Q: What does r²SCAN give for MgKBO3 (P213, no. 198)?
A: The ε_∞ (r2SCAN) is 2.37.

Task: estimate the r²SCAN result for ordered CuGaTe0.5Se1.5 (C2, no. 5).
Answer: ε_∞ (r2SCAN) 10.25

Q: What does r²SCAN give for Ta2CaN4 (Ama2, no. 40)?
A: The ε_∞ (r2SCAN) is 9.21.

Q: What does r²SCAN give for In2ZnAg2S5 (Cm, no. 8)?
A: The ε_∞ (r2SCAN) is 6.49.

Task: estimate the r²SCAN result for chalcopyrite SnBeAs2.
Answer: ε_∞ (r2SCAN) 11.47

Q: What does r²SCAN give for BaBS3 (P21/c, no. 14)?
A: The ε_∞ (r2SCAN) is 4.16.

Q: What does r²SCAN give for Hf2CN4 (P-3m1, no. 164)?
A: The ε_∞ (r2SCAN) is 5.97.

Task: estimate the r²SCAN result for CuTmO2 (P3m1, no. 156).
Answer: ε_∞ (r2SCAN) 5.01